PBEsol, with HSE06's band energies predicts that zinc-blende GeSi has an ambipolar mobility of 1073 cm²/(V s).